Formula & Space group & System & Functional & Remark & Result \\
\hline
orthorhombic Au$_{6}$CaLa$_{5}$ & Immm & (001) slab, 15.7 Å film & DFT-HSE06 & - & electron work function 2.7 eV \\
trigonal BrCl$_{2}$Cs$_{3}$ & P$\bar{3}$m1 & (10$\bar{1}$0) slab, 12.8 Å film & SCAN & - & ionisation energy 5.3 eV \\
hexagonal SbSc$_{2}$Se & P$\bar{6}$m2 & substitutional Bi on the Sb site (Bi$_{Sb}$), 1 in 12 & r2SCAN+D3(BJ)-ATM & - & electronic DOS in a window of about ±0.4 eV centered on the Fermi energy 0.473 states/eV per atom \\
orthorhombic P$_{2}$Rh$_{5}$Sr & Immm & - & DFT-HSE06 & - & average volume per atom 16 Å³ per atom \\
orthorhombic As$_{4}$BGaIn$_{2}$ & Pmm2 & - & TPSSh & - & calculated largest gap near E$_{F}$ 0.416 eV; calculated HOMO-LUMO energy gap ΔE$_{HL}$ 0.416 eV \\
orthorhombic NTiZr & Pmmn & substitutional Hf on the Zr site (Hf$_{Zr}$), 25% Hf & rev-vdW-DF2 & - & electronic DOS in a window of about ±0.4 eV centered on the Fermi energy 0.697 states/eV per atom \\
monoclinic CdMgSeTe & Cc & neutral Se monovacancy (V$_{Se}$), 32-atom cell & DFT-HSE06 & - & calculated largest gap near E$_{F}$ 2.204 eV; calculated HOMO-LUMO energy gap ΔE$_{HL}$ 2.204 eV \\
trigonal AgGdMg & P31m & substitutional Hf on the Gd site (Hf$_{Gd}$), 1 in 9 & DFT-PBEsol & not the ground state & electronic DOS in a window of about ±0.4 eV centered on the Fermi energy 1.419 states/eV per atom; spin polarisation near the Fermi level -38.02 %; total spin magnetic moment of the cell 58.51 μB; largest atomic spin magnetic moment 7.072 μB \\
monoclinic AlAs$_{3}$In$_{5}$Sb$_{3}$ & Pm & neutral In on the As site (In$_{As}$) (site 1 of 3), 24-atom cell, from the pure elements & DFT-PBEsol & doubtful & formation energy 1.4 eV \\
orthorhombic CrLaS$_{3}$ & Pnma & (001) slab, 6.5 Å film & DFT-HSE06 & - & ionisation energy 5.2 eV \\
tetragonal Au$_{2}$GaSb & I$\bar{4}$2d & (110) slab, 8.0 Å film & DFT-PBEsol & - & electronic DOS in a window of about ±0.2 eV centered on the Fermi energy 0.454 states/eV per atom \\
MnMoV$_{2}$ & - & (110) film, about 8 Å thick, with Co for the outermost Mn & DFT-r2SCAN & doubtful & electronic DOS in a window of about ±0.2 eV centered on the Fermi energy 0.932 states/eV per atom \\
orthorhombic Cu$_{5}$Sn & Cmmm & (100) slab, 5.7 Å film & DFT-r2SCAN & - & surface energy γ 1.3 J/m² \\
BrSbSr$_{2}$ & - & (001) film, about 10 Å thick ({100} on the underlying cubic axes), with As for the outermost Sb & GW (G0W0 from r2SCAN) & - & calculated band gap 2.4 eV \\
AgEuFSe & - & (101) film, about 11 Å thick, with S for the outermost Se & DFT-HSE06 & doubtful & EA 3.5 eV \\
tetragonal Ag$_{4}$AlIn$_{3}$Sr$_{2}$ & P$\bar{4}$m2 & neutral Al on the Ag site (Al$_{Ag}$) (site 3 of 3), 30-atom cell & r2SCAN+SOC & - & electronic DOS in a window of about ±0.4 eV centered on the Fermi energy 0.462 states/eV per atom \\